DFT results

In₂GaN₃ (space group P3̄m1), +1% biaxial strain parallel to (0001); GFN1-xTB (tight binding); E_strain 1.667 meV/atom; mean in-plane stress σ_∥ (positive = tensile) 1.962 GPa
VGa (space group Cmcm); HSE; lowest optical phonon frequency at Γ (imaginary shown as negative) -94.17 1/cm
In2Al2N3As (space group Pmm2); PET-OMat-S (machine-learned potential) (remark: without LO-TO splitting); maximum zone-center phonon frequency (no LO-TO splitting) 593 1/cm
Ba2PbSnSe3S (space group Pm), +1% uniaxial strain along [001]; PET-OMat-S (machine-learned potential); mean atomic volume 32.9 Å³/atom
Si₃GeC₆ (space group Cm), +0.75% biaxial strain parallel to (100); PET-MAD-S 1.6 (machine-learned potential); E_strain 1.869 meV/atom; mean in-plane stress σ_∥ (positive = tensile) 3.847 GPa
MgSnO₃ (space group Pnma); SevenNet-l3i5 (machine-learned potential) (remark: without LO-TO splitting); maximum zone-center phonon frequency (no LO-TO splitting) 669 1/cm
Rb₂Te₅ (space group C2/m), cell parameters taken from Cs₂Te₅; HSE; theoretical E_g 1.11 eV
Ag₄Cu₄Bi₃Sb (space group P4̄3m); MACE-MPA-0 (machine-learned potential); bulk modulus B_0 61 GPa
CaMg₅Se₆ (space group C2/m), 4 GPa; GGA-PBEsol; mean atomic volume 19.9 Å³/atom
NiTa₇ (space group P4/mmm); PET-OMat-S (machine-learned potential); mean atomic volume 17.4 Å³/atom
PNO (space group I212121); r²SCAN; G_VRH 60.61 GPa; polycrystalline Young's modulus (Hill) 134.9 GPa; ν_H 0.113; longitudinal wave speed c_L in a polycrystal 7.140 km/s; transverse wave speed c_T in a polycrystalline solid 4.716 km/s
MgZn₃STe₃ (space group Amm2); optPBE-vdW (remark: without LO-TO splitting); maximum zone-center phonon frequency (no LO-TO splitting) 298 1/cm